Simulation summary

Crystal, Symmetry, System, Theory, Remark, Direct multiphonon capture cross-section at 300 K (hole capture at charge -1) [cm²]
InGaZnO4, P2/m, "interstitial F, with its cations ordered, net spin 1 μB at charge 0 and 0 μB at charge -1", DD-r2SCAN + one-dimensional multiphonon theory with HSE06 coupling, "the carrier changes its orbital on the way; one vibration describes it poorly; from an extrapolated curve; other routes probably dominate; such values missed their lab check badly, and real capture can be far faster", 1.3e-14